Computed values

Compound; Space group; System; Theory; Remark; Result
CrMoN2; P-3m1; under biaxial strain of +3% in the (0001) plane; GGA-PBEsol; doubtful; "DOS within ~0.2 eV of EF 0.729 states/eV per atom; Fermi-surface average of vF 3.998 10⁵ m/s"
LuAuSn; F-43m; at 1 GPa; r²SCAN; without LO-TO splitting; highest optical phonon frequency at Γ 145 cm-1
NiW; R-3m; constrained to the NiFe lattice; MS2; -; magnetization M 0.00 Bohr magnetons per atom
V6Cu6B; Fd-3m; -; GGA-PBE; -; volume per atom 12.5 Å³/atom
LaYAl2O6; R32; under biaxial strain of -1% in the (0001) plane; GGA-PBE; -; conduction-band effective mass 1.24 m₀
platinum diarsenide; Pnnm; constrained to the NiAs2 lattice; GGA-PBEsol; -; "average nearest-neighbor distance ⟨dNN⟩ 2.338 Å; average of the 6 shortest interatomic distances from the Pt site 2.376 Å"
lutetium scandium oxide; R3m; -; GGA-PBE; -; calculated minimum direct band gap 3.389 eV
Eu2NdCd11; Immm; -; PBE+U; -; "lattice parameter a 5.027 Å; b 10.21 Å; unit cell dimension c 14.21 Å"